First-principles data

[HSE06+D3] Al4Se3SCl4 [P3m1]: c44 = 2.52 GPa, energy relative to the composition-weighted average of AlSCl and AlSeCl in their P3m1 forms = 1.951 meV per atom, isotropic Poisson ratio (VRH) = 0.272
[MACE-MPA-0 (machine-learned potential)] Ca2Mg3Zn [P63/mmc]: c44 = 17.27 GPa, isotropic Poisson ratio (VRH) = 0.260, polycrystalline P-wave velocity = 4.942 km s⁻¹, vt (polycrystal) = 2.813 km s⁻¹, Debye temperature from elastic constants = 313.9 K
[PET-MAD-S 1.6 (machine-learned potential)] Cd1 Pb2 Se1 Te2 [P3m1]: c44 = 19.72 GPa, isotropic Poisson ratio (VRH) = 0.338, polycrystalline P-wave velocity = 2.824 km s⁻¹, vt (polycrystal) = 1.398 km s⁻¹, Debye temperature from elastic constants = 149.1 K
[PET-MAD-S 1.6 (machine-learned potential)] As2 B4 P1 Sb1 [R3m]: c44 = 100.5 GPa, isotropic Poisson ratio (VRH) = 0.168, empirical Vickers hardness estimate = 16.99 GPa, polycrystalline P-wave velocity = 7.485 km s⁻¹, vt (polycrystal) = 4.726 km s⁻¹, Debye temperature from elastic constants = 638.6 K
[PET-OMat-S (machine-learned potential)] HfMn2P2 [I4/mmm]: c44 = 105.3 GPa, isotropic Poisson ratio (VRH) = 0.289, polycrystalline P-wave velocity = 6.006 km s⁻¹, vt (polycrystal) = 3.271 km s⁻¹, Debye temperature from elastic constants = 460.7 K
[SevenNet-0 (machine-learned potential)] Al1 Na1 O6 Pb2 [R3]: c44 = 46.42 GPa, isotropic Poisson ratio (VRH) = 0.278, polycrystalline P-wave velocity = 4.625 km s⁻¹, vt (polycrystal) = 2.563 km s⁻¹, Debye temperature from elastic constants = 363.4 K
[PBEsol] BaZnSe2 [P42/m]: c44 = 16.66 GPa, isotropic Poisson ratio (VRH) = 0.292, polycrystalline P-wave velocity = 3.155 km s⁻¹, vt (polycrystal) = 1.711 km s⁻¹, Debye temperature from elastic constants = 175.2 K, orientationally averaged effective hole mass (harmonic average) = 0.610 mₑ
[PET-OMAD-S (machine-learned potential)] ordered InAs0.5Sb0.5 [I-42d]: c44 = 29.95 GPa, isotropic Poisson ratio (VRH) = 0.297, empirical Vickers hardness estimate = 3.307 GPa, polycrystalline P-wave velocity = 3.661 km s⁻¹, vt (polycrystal) = 1.967 km s⁻¹, Debye temperature from elastic constants = 207.6 K
[PET-OMat-S (machine-learned potential)] F6 Mo1 V1 [R-3]: c44 = 34.38 GPa, isotropic Poisson ratio (VRH) = 0.022, polycrystalline P-wave velocity = 3.325 km s⁻¹, vt (polycrystal) = 2.324 km s⁻¹, Debye temperature from elastic constants = 306.8 K
[MACE-MPA-0 (machine-learned potential)] Cu3 Mg1 Ni2 [R-3m]: c44 = 39.85 GPa, isotropic Poisson ratio (VRH) = 0.322, polycrystalline P-wave velocity = 5.005 km s⁻¹, vt (polycrystal) = 2.566 km s⁻¹, Debye temperature from elastic constants = 370.4 K
[HSE06] hexagonal dipalladium silicide: c44 = 112.0 GPa
[PET-OMat-S (machine-learned potential)] Ag3 Co5 Ti2 [P3m1]: c44 = 35.04 GPa, isotropic Poisson ratio (VRH) = 0.368
[PET-OMat-S (machine-learned potential)] Fe4 Ir1 [I4/m]: c44 = 117.3 GPa, isotropic Poisson ratio (VRH) = 0.244, polycrystalline P-wave velocity = 4.817 km s⁻¹, vt (polycrystal) = 2.805 km s⁻¹, Debye temperature from elastic constants = 400.7 K
[PBEsol] F6 Sr1 Zn2 [P-31m]: c44 = 36.87 GPa, isotropic Poisson ratio (VRH) = 0.344, polycrystalline P-wave velocity = 4.992 km s⁻¹, vt (polycrystal) = 2.436 km s⁻¹, Debye temperature from elastic constants = 336.7 K
[PBEsol] FrOsF6 [R-3]: c44 = 2.87 GPa, largest local spin magnetic moment μ_spin = 1.588 μB, isotropic Poisson ratio (VRH) = 0.244, polycrystalline P-wave velocity = 1.642 km s⁻¹, vt (polycrystal) = 0.956 km s⁻¹, Debye temperature from elastic constants = 117.7 K
[PET-OMat-S (machine-learned potential)] TiTa4C4 [I4/m]: c44 = 120.0 GPa, ω_max(Γ) of the simulation cell = 726.2 cm-1, isotropic Poisson ratio (VRH) = 0.253, polycrystalline P-wave velocity = 5.993 km s⁻¹, vt (polycrystal) = 3.445 km s⁻¹, Debye temperature from elastic constants = 494.5 K
[PET-OMat-S (machine-learned potential)] Ga2 Mn2 Sn1 [P-3m1]: c44 = 33.45 GPa, isotropic Poisson ratio (VRH) = 0.293, polycrystalline P-wave velocity = 4.436 km s⁻¹, vt (polycrystal) = 2.401 km s⁻¹, Debye temperature from elastic constants = 310.4 K
[PBEsol] rosiaite (lead metaantimonate): c44 = 40.49 GPa, isotropic Poisson ratio (VRH) = 0.305, polycrystalline P-wave velocity = 4.880 km s⁻¹, vt (polycrystal) = 2.586 km s⁻¹, Debye temperature from elastic constants = 351.3 K
[EAM (force field)] Co3PtNi2 [P3m1]: c44 = 57.15 GPa, isotropic Poisson ratio (VRH) = 0.344, polycrystalline P-wave velocity = 4.734 km s⁻¹, vt (polycrystal) = 2.310 km s⁻¹, Debye temperature from elastic constants = 340.1 K
[PET-OMat-S (machine-learned potential)] Au4 Ca1 In2 Mg1 [R-3m]: c44 = 14.88 GPa, isotropic Poisson ratio (VRH) = 0.377, polycrystalline P-wave velocity = 2.771 km s⁻¹, vt (polycrystal) = 1.231 km s⁻¹, Debye temperature from elastic constants = 150.4 K
[SevenNet-l3i5 (machine-learned potential)] Ni3 Ti7 [P63mc]: c44 = 17.61 GPa, isotropic Poisson ratio (VRH) = 0.428, polycrystalline P-wave velocity = 5.169 km s⁻¹, vt (polycrystal) = 1.828 km s⁻¹, Debye temperature from elastic constants = 248.3 K
[MACE-MPA-0+D3(BJ) (machine-learned potential)] ordered ScIn0.5Ga0.5O3 [R-3]: c44 = 53.99 GPa, ω_max(Γ) of the simulation cell = 617.7 cm-1, energy relative to the composition-weighted average of ScInO3 and ScGaO3 in their R-3 forms = 9.461 meV per atom, isotropic Poisson ratio (VRH) = 0.293, polycrystalline P-wave velocity = 6.728 km s⁻¹, vt (polycrystal) = 3.640 km s⁻¹
[MACE-MPA-0 (machine-learned potential)] HfNb2C3 [P-3m1]: c44 = 206.8 GPa, isotropic Poisson ratio (VRH) = 0.252, polycrystalline P-wave velocity = 7.673 km s⁻¹, vt (polycrystal) = 4.417 km s⁻¹, Debye temperature from elastic constants = 642.6 K
[MACE-MPA-0 (machine-learned potential)] Nb2 Ni1 [P4/nmm]: c44 = 60.17 GPa, isotropic Poisson ratio (VRH) = 0.343, polycrystalline P-wave velocity = 5.659 km s⁻¹, vt (polycrystal) = 2.764 km s⁻¹, Debye temperature from elastic constants = 368.4 K